Computed values

HSE run on wurtzite GaN (space group P63mc), interstitial Mo, charge +2, spin 1, about Cs symmetry, nucleus: Ga with 4 N at 1.94 to 1.96 Å, 3.68 Å from the atom with the most spin, mean of 2 alike (remark: the isotropic part lacks core polarization) finished: isotropic hf interaction constant a of ⁶⁹Ga = 28.9 MHz, axial hyperfine coupling constant b of ⁶⁹Ga (with A∥ = a + 2b) = 1.73 MHz